Formula  Symmetry  System  Theory  Remark  Result
TiMo2RuN2  Imm2  -  rev-vdW-DF2  -  density of electronic states g(E) within roughly 0.4 eV on either side of the Fermi level 0.571 states/eV per atom
In2AlAs2Sb  P3m1  -  optB88-vdW  doubtful: it includes the strain energy of another functional's geometry  formation enthalpy -0.23 eV per atom
MnSSe  P2/m  -  LDA (VWN)  -  density of electronic states g(E) within roughly 0.4 eV on either side of the Fermi level 0.559 states/eV per atom; spin polarization around the Fermi energy -21.31 %; maximum spin magnetic moment on a single atom 2.627 Bohr magnetons
NaAgAu2O2  Cmme  1/1 superlattice  AM05  -  electron effective mass 0.92 mₑ
HfSSe  P3m1  -  PET-MAD-S 1.6+D3(BJ) (machine-learned potential)  -  isotropic shear modulus μ (Hill approximation) 22.13 GPa; E_VRH 54.72 GPa; second-order elastic constant C11 128.7 GPa; second-order elastic constant C12 25.96 GPa; second-order elastic constant C13 8.74 GPa; second-order elastic constant C33 33.98 GPa
NbOS  -  sheet, 180°-twisted bilayer, O-on-Nb stacking  optB86b-vdW  doubtful  WF 6.13 eV
LaYSc2O6  P-3m1  1/1 superlattice  MACE-MPA-0 (machine-learned potential)  -  isotropic shear modulus μ (Hill approximation) 61.73 GPa; E_VRH 161.7 GPa; maximum zone-centre phonon frequency ω_max of the modelled cell 676.3 cm⁻¹; Poisson's ratio νH in the Hill approximation 0.310; isotropic aggregate VP 6.884 km/s; polycrystalline shear wave velocity 3.614 km/s
AlBN2  P3m1  -  WC  -  harmonic mean of the directional hole effective masses 0.821 mₑ
Pb3CdTe2Se2  P21/m  2/2 superlattice  MACE-MPA-0 (machine-learned potential)  -  B0 38 GPa
YBiO2Cl2  Pmm2  3/3 superlattice  LDA  -  electron effective mass 0.71 mₑ
PbHgSTe  P3m1  -  r²SCAN  -  formation enthalpy -0.21 eV per atom
cadmium chloride (CdCl2)  -  sheet, bilayer, 180° twist, Cl on top of Cl  LDA  -  VBM depth below vacuum 7.99 eV